Simulation summary

## Pd7In [I4/mmm], at 5 GPa
DFT-r2SCAN results
volume: 15.1 Å³ per atom

## ZrCrAs [Pnma], in the unit cell of ZrCrP
DFT-PBEsol results
isotropic aggregate V_S: 3.450 km/s
elastic Debye temperature θ_D: 472.0 K

## alpha-bismuth oxide, -2% uniaxial deformation along [100]
DFT-HSE06 results
calculated minimum direct band gap: 3.554 eV
expt.: unstrained Bi2O3 (β, tetragonal, P-421c): band gap 2.58 eV

## CsGeSbBr6 [P312]
DFT-HSE06 results
calculated band gap: 3.45 eV